Computed values

formula & space group & system & theory & electron affinity [eV] \\
\hline
stannite Ag$_{2}$CdGeSe$_{4}$(100) & - & 14.7 Å film & r2SCAN & 5.23 \\
In$_{2}$GaAs$_{2}$Sb(100) & I$\bar{4}$m2 & 4.3 Å film & PBEsol & 4.13 \\